Computed values

According to DFT-r2SCAN, zinc molybdate (ZnMoO4) (space group I4_1md) has a calculated density of 5.62 g/cm3 and an E_coh per atom of 4.96 eV/atom. Experimentally, ZnMoO4 (P-1) has a density of 4.34 g/cm³.